Computed values

1. In6N4PAs (#156): mBEEF volume 19.1 Å³/atom
2. ZrGe2SiO8 (#65): DFT (PBEsol) computed smallest direct gap 2.171 eV
3. LaBiO4 (#15), +0.5% uniaxial strain along [010]: hybrid DFT (HSE06) volume 14.7 Å³/atom
4. Fe2Ni (#164), -3% biaxial strain in the (11-20) plane: DFT (PBEsol) (remark: doubtful) spin polarisation near the Fermi level -25.77 %, energy relative to the unstrained cell 24.07 meV/atom
5. AgInS2O8 (#12): DFT (r2SCAN) computed band gap 2.82 eV
6. ScBi3Sb2S9 (#156): vdW-DF2 hole mass (harmonic mean over directions) 1.543 m_e
7. Ta5Nb3 (P4/mmm), +0.75% biaxial strain in the (001) plane: SevenNet-l3i5 (machine-learned potential) energy relative to the unstrained cell 1.055 meV/atom, mean in-plane stress, positive in tension 1.220 GPa
8. HgTl2PbBr4 (#12), -1% biaxial strain in the (100) plane: DFT (r2SCAN) mean electron effective mass 0.34 m_e
9. AgZn2GaO4 (#39): vdW-DF-cx (remark: doubtful: it includes the strain energy of another functional's geometry) energy relative to the I-42m order 34.80 meV/atom
10. Al5PAs3Sb (C222), C2 order with 40% unlike pairs: DFT (PBEsol) (remark: doubtful) static dielectric constant 11.9
11. Ta4IrCu3 (#47), +2.25% uniaxial strain along [010], other dimensions held: rev-vdW-DF2 density of states within about 0.2 eV of the Fermi level 0.771 states/eV per atom
12. ScTa5 (#8), at 1 GPa: DFT (r2SCAN) volume 18.8 Å³/atom